Simulation summary

monoclinic La3SbBiAs (C2/c, monoclinic), external pressure of 1 GPa / PET-MAD-S 1.6 (machine-learned potential) / min. optical phonon freq. at Γ (imag. as negative): 63.42 cm-1
tetragonal ordered Ta0.5Nb0.5Mo3 (P4/mmm, tetragonal) / GGA-PBEsol / min. optical phonon freq. at Γ (imag. as negative): 135.1 cm-1
orthorhombic ordered Mg0.2Hg0.4Cd0.4S (Imm2, orthorhombic) / PET-OMAD-S (machine-learned potential) / min. optical phonon freq. at Γ (imag. as negative): 21.68 cm-1
CsBrF2 (Pnnm), +1.5% biaxial strain in the (010) plane / GGA-PBEsol / min. optical phonon freq. at Γ (imag. as negative): 25.89 cm-1 / mean electronic dielectric constant ε_∞: 2.354 / orientationally averaged refractive index in the long-wavelength limit: 1.534
tetragonal SbSO (I4/mmm, tetragonal) / SevenNet-0 (machine-learned potential) / min. optical phonon freq. at Γ (imag. as negative): 11.78 cm-1
CSe2 (C2/c) / r2SCAN+D3(BJ) / min. optical phonon freq. at Γ (imag. as negative): 38.40 cm-1
rhombohedral Cd5MgSSe5 (R3, rhombohedral) / HSE / min. optical phonon freq. at Γ (imag. as negative): 39.37 cm-1
C54 TiSi2 (Fddd), -3.6% biaxial strain in the (001) plane, other dimensions held / GGA-PBEsol / min. optical phonon freq. at Γ (imag. as negative): 203.2 cm-1
Rb2AgZrOF5 (I4mm), on the lattice of Rb2NaZrOF5 / GGA-PBEsol / min. optical phonon freq. at Γ (imag. as negative): -94.32 cm-1 / mean electronic dielectric constant ε_∞: 2.786 / orientationally averaged refractive index in the long-wavelength limit: 1.669 / refractive index difference n_e − n_o: 0.096
rhombohedral ordered Ga0.4Al0.6N (R3m, rhombohedral) / r²SCAN / min. optical phonon freq. at Γ (imag. as negative): 99.44 cm-1 / isotropic average of the lattice thermal conductivity tensor at 300 K: 133.1 W m-1 K-1 / 300 K lattice thermal conductivity (LTC) transverse to the c axis: 160.9 W m-1 K-1 / isotopically pure lattice thermal conductivity κ_pure at 300 K, averaged over x, y and z: 142.4 W m-1 K-1
tetragonal Ba2Zn2AsSbF2 (P4mm, tetragonal), under uniaxial strain of -1% in the [100] direction / GGA-PBEsol (remark: doubtful: the smearing may have much effect on the result) / min. optical phonon freq. at Γ (imag. as negative): 46.11 cm-1
rhombohedral SiSTe (R-3m, rhombohedral) / rev-vdW-DF2 / min. optical phonon freq. at Γ (imag. as negative): 25.83 cm-1
rhombohedral Na2ZnGeCl6 (R3, rhombohedral) / GGA-PBEsol / min. optical phonon freq. at Γ (imag. as negative): 37.10 cm-1 / mean electronic dielectric constant ε_∞: 3.092 / orientationally averaged refractive index in the long-wavelength limit: 1.758 / refractive index difference n_e − n_o: -0.081
tetragonal ordered Hg0.5Zn0.5Se (P-4m2, tetragonal), external pressure of 6 GPa / GGA-PBEsol / min. optical phonon freq. at Γ (imag. as negative): 16.68 cm-1
hexagonal ZrAl2 (zirconium dialuminide) (P6/mmm, hexagonal), under uniaxial strain of -4.5% in the [1-100] direction, other dimensions fixed / vdW-DF3-opt2 / min. optical phonon freq. at Γ (imag. as negative): 139.1 cm-1
orthorhombic TaPt (Pmma, orthorhombic), under uniaxial strain of +1% in the [001] direction / EAM (force field) (remark: doubtful: it relaxed to a cell whose proportions differ from the given one's by over 8%) / min. optical phonon freq. at Γ (imag. as negative): -67.80 cm-1
tetragonal InGa2P3 (I-4m2, tetragonal), (001) plane strained biaxially by +1.2% / GFN1-xTB (tight binding) / min. optical phonon freq. at Γ (imag. as negative): 68.36 cm-1
monoclinic Ba2Ag5SbSe5S (Cm, monoclinic) / GGA-PBEsol / min. optical phonon freq. at Γ (imag. as negative): -69.65 cm-1
Li4RaSb2 (R-3m), +0.5% biaxial strain in the (0001) plane / GGA-PBEsol / min. optical phonon freq. at Γ (imag. as negative): 58.91 cm-1
orthorhombic VRh (Cmmm, orthorhombic) / HISS / min. optical phonon freq. at Γ (imag. as negative): 162.5 cm-1
CrAlS3 (Cmc21) / rVV10 / min. optical phonon freq. at Γ (imag. as negative): 79.35 cm-1
hexagonal BaSbSi (P-6m2, hexagonal) / PET-OMat-S (machine-learned potential) / min. optical phonon freq. at Γ (imag. as negative): 53.28 cm-1
orthorhombic GeSiC (Imm2, orthorhombic), under uniaxial strain of +3% in the [100] direction / GFN1-xTB (tight binding) / min. optical phonon freq. at Γ (imag. as negative): 100.6 cm-1
trigonal Hf2ZrS4Te2 (P3m1, trigonal), external pressure of 2 GPa / r2SCAN+D3(BJ) / min. optical phonon freq. at Γ (imag. as negative): 24.08 cm-1
tetragonal SrMgAl (P4/nmm, tetragonal) / HSE / min. optical phonon freq. at Γ (imag. as negative): 87.53 cm-1
monoclinic ordered Sc0.25In0.5Al0.25N (C2/m, monoclinic) / PET-OMat-S (machine-learned potential) / min. optical phonon freq. at Γ (imag. as negative): 123.3 cm-1
Au2InSnSb2 (R3m) / GGA-PBEsol / min. optical phonon freq. at Γ (imag. as negative): 35.55 cm-1
tetragonal SrAgO2 (P4/mmm, tetragonal), under uniaxial strain of +1.6% in the [001] direction / HISS / min. optical phonon freq. at Γ (imag. as negative): 105.2 cm-1
monoclinic GePbSi2C3Sn (Cm, monoclinic) / r²SCAN / min. optical phonon freq. at Γ (imag. as negative): 102.4 cm-1
monoclinic ordered In0.6Ga0.4P0.8Sb0.2 (Cm, monoclinic), +0.75% [100]/[010] shear strain / GGA-PBEsol / min. optical phonon freq. at Γ (imag. as negative): 53.74 cm-1
orthorhombic ordered Al2Hf0.5Ti0.5O5 (Amm2, orthorhombic) / MACE-MPA-0 (machine-learned potential) / min. optical phonon freq. at Γ (imag. as negative): 113.5 cm-1
MnFe2Co3 (P4/mmm) / PET-OMat-S (machine-learned potential) / min. optical phonon freq. at Γ (imag. as negative): 141.5 cm-1